We ran DD-PBE0 on HSE06 geometries on Au in an interstitial position in baddeleyite-type hafnium dioxide (charge +2, spin 1/2, about Ci symmetry, nucleus: Hf with 7 O at 2.04 to 2.22 Å, 2.99 Å from the atom with the most spin, mean of 2 alike) (remark: hardly checked against measurements for such a metal; this charge is never the stable one; the isotropic part lacks core polarization) and found that its isotropic component of the ¹⁷⁷Hf hyperfine tensor is -5.39 MHz and its ¹⁷⁷Hf anisotropic hyperfine parameter b (A∥ = a + 2b) is -0.25 MHz.